{"compound": "Pd15AuSb4", "space_group": "P4/mmm", "method": "r²SCAN", "net magnetic moment μ [μ_B/atom]": 0.00}
{"compound": "orthorhombic LaGaSe2", "space_group": "Cmcm", "method": "HSE06+D3", "calculated electronic band gap [eV]": 0.00}
{"compound": "tsumoite (BiTe)", "system": "(0001)-oriented surface", "method": "rev-vdW-DF2", "E_vac − EF [eV]": 4.75}
{"compound": "tetragonal CeCu4Si3", "space_group": "P4/mmm", "method": "r²SCAN", "average volume per atom [Å3/atom]": 15.3}
{"compound": "trigonal Sc6Al2O", "space_group": "P-3m1", "method": "r²SCAN", "bulk modulus [GPa]": 82}
{"compound": "(01-12)-oriented trigonal Sm2CuIn3 surface", "space_group": "P3m1", "method": "r²SCAN", "surface energy σ [J m⁻²]": 1.05}
{"compound": "Fe9O10", "space_group": "P-1", "system": "ion: Cu, by: interstitial, directions: 1", "method": "a learned potential (on structures that it relaxed and DFT didn't)", "remark": "here with no correction for the supercell's size", "MLFF-predicted migration energy Em of Cu_i along the easiest route [eV]": 1.804}
{"compound": "(310)-oriented tetragonal ordered Hf0.8Zr0.2N surface", "space_group": "I4/m", "method": "the study of adsorption in BEEF-vdW (on RPBE's structures)", "standard deviation of the oxygen adsorption energy over the BEEF-vdW ensemble [eV]": 0.39}
{"compound": "monoclinic Ca4TbO(BO3)3", "space_group": "Cm", "method": "r²SCAN", "mass per unit volume [g/cm3]": 3.81, "decomposition energy ΔEd (compound minus competing phases) [meV atom⁻¹]": 1}
{"compound": "orthorhombic UTi3Tc4", "space_group": "Pmmm", "method": "r²SCAN", "largest atom-resolved magnetic moment [μB]": 0.66, "magnetization [T]": 0.00, "unsigned degree of spin polarisation at EF [%]": 0.00, "E(lowest non-FM order) − E(FM) [meV per magnetic atom]": -4}
{"compound": "LaSbS3", "space_group": "Pna21", "system": "(010) surface", "method": "r²SCAN", "ionization potential (IP) [eV]": 5.91}
{"compound": "La5Zr3N8", "space_group": "R-3m", "method": "r²SCAN", "average volume per atom [Å3/atom]": 15.6}
{"compound": "cubic Mn7InN2", "space_group": "Fm-3m", "method": "r²SCAN", "enthalpy of formation [eV/atom]": -0.31}
{"compound": "Cs2AgBiCl6 double perovskite", "space_group": "Fm-3m", "measured": "band gap 2.77 eV (elpasolite (double perovskite), powder, indirect)", "method": "HSE06", "calculated electronic band gap [eV]": 2.76}
{"compound": "Gd2W4O15", "space_group": "P21/c", "system": "interstitial Sc", "method": "r²SCAN", "effective volume of one added scandium atom [Å³]": 19.2, "Δμ_tot of the cell upon incorporation of a single Sc atom [μB]": 1}
{"compound": "(20-1)-oriented monoclinic SbTeSe surface", "space_group": "C2/m", "method": "r2SCAN+rVV10", "surface energy σ [J m⁻²]": 0.22}